DFT results

crystal & system & theory & remark & stable charge with the Fermi level at the VBM of amorphous InGaZnO4 [e] & stable charge with the Fermi level at the CBM of amorphous InGaZnO4 [e] \\
\hline
V_O + NH near the interface of a-SiO$_2$ on a-InGaZnO$_4$ (model no. 2) & 6.6 Å into the amorphous InGaZnO4 from interface 1 & HSE & one site in one model; shallow levels aren't counted; the passivant doesn't stay bonded at the defect & 2 & 0.00 \\